hexagonal indium nitride(101̄0), 9.2 Å thick
functional: PBE
electron affinity: 4.5 eV
lab value: InN (P63mc): electron affinity 5.8 eV (approximate)

BaSrGa3Al (space group P3m1), (11-20) surface, 4.4 Å film
functional: PBEsol
calculated band gap: 0.0 eV

CoCuAl (space group F4̄3m, #216)
functional: PBEsol
density of states within about 0.2 eV of the Fermi level: 0.878 states/eV per atom
mean Fermi velocity: 2.863 10⁵ m/s
largest spin moment on one atom: 0.000 μB
shear modulus (Hill average): 10.64 GPa
Young's modulus (Hill average): 31.10 GPa
elastic constant C11: 146.1 GPa

InAl3C3 (space group P-6m2), neutral C vacancy (4-fold site), 28-atom cell, from the pure elements
functional: MACE-MPA-0 (machine-learned potential)
formation energy: -1.6 eV